Computed values

With r²SCAN+rVV10, we obtain for the ligand transfer F* + BCl3 → Cl* + BFCl2, which hands Cl to a top Sc atom (originally bonded to 6 F) on ScF3(100) (6-fold coordinated site) (1.62 nm² supercell) a length of the Cl–Sc bond formed in the reaction, in the product geometry of 2.51 Å.